Computed values

ZrSb [Cmcm], neutral Zr vacancy (10-fold site), 36-atom cell by SOGGA -> DOS within ~0.4 eV of EF 0.676 states/eV per atom
CaTlI3 [P2_1/m, #11], two-dimensional crystal, 1 layer by HSE06 -> calculated energy band gap 4.06 eV
Y2Sc2AlN5(100) slab [C2/m, #12], 18.8 Å film by HSE12s -> calculated energy band gap 0.25 eV
scheelite-type BaMoO4 [I4_1/a, #88], zirconium-for-molybdenum substitution (Zr_Mo), 1 in 4 by mTASK -> calculated largest energy gap near the Fermi level 2.739 eV, calculated E_gap (HOMO-LUMO) 1.692 eV [measured: undoped BaMoO4 (scheelite, I41/a): optical gap 4.5 eV (powder, ball-milled 5 h at 500 rpm, crystallite size 24 nm, UV-Vis absorption)]